Calculated properties

crystal & space group & theory & result \\
\hline
orthorhombic Nb$_{2}$NiS$_{5}$ & Cmcm, #63 & r2SCAN+rVV10 & sunlight absorbed by an opaque piece 62 %; daylight through a 10 nm film 35 %; width of hyperbolic range 0.00 eV; mean interband ε2 from 800 to 2500 nm 8.6 \\
rhombohedral BaSn$_{2}$Bi$_{2}$ & R$\bar{3}$m, #166 & r2SCAN+rVV10 & sunlight absorbed by an opaque piece 43 %; daylight through a 10 nm film 11 %; width of hyperbolic range 0.00 eV; mean interband ε2 from 800 to 2500 nm 21 \\
tetragonal Rb$_{2}$BaBi$_{2}$O$_{7}$ & I4/mmm, #139 & DFT (r2SCAN) & sunlight absorbed by an opaque piece 85 %; daylight through a 10 nm film 83 %; width of hyperbolic range 0.00 eV; mean interband ε2 from 800 to 2500 nm 2.7 \\
BaV2P2 & I4/mmm & DFT (r2SCAN) & sunlight absorbed by an opaque piece 56 %; daylight through a 10 nm film 42 %; mean interband ε2 from 800 to 2500 nm 24 \\
orthorhombic AgBi$_{3}$O$_{6}$ & Cmc2$_{1}$, #36 & DFT (r2SCAN) & sunlight absorbed by an opaque piece 75 %; daylight through a 10 nm film 77 %; width of hyperbolic range 0.15 eV; mean interband ε2 from 800 to 2500 nm 9.3 \\
hexagonal PrVGe$_{3}$ & P6$_{3}$/mmc, #194 & DFT (r2SCAN) & sunlight absorbed by an opaque piece 45 %; daylight through a 10 nm film 13 %; width of hyperbolic range 0.00 eV; mean interband ε2 from 800 to 2500 nm 19 \\
tetragonal RuOF & P4$_{1}$2$_{1}$2, #92 & DFT (r2SCAN) & sunlight absorbed by an opaque piece 60 %; daylight through a 10 nm film 50 %; width of hyperbolic range 0.00 eV; mean interband ε2 from 800 to 2500 nm 21 \\
BaMnAsO6 & P312 & r2SCAN+U & sunlight absorbed by an opaque piece 83 %; daylight through a 10 nm film 94 %; width of hyperbolic range 0.00 eV; mean interband ε2 from 800 to 2500 nm 5.8 \\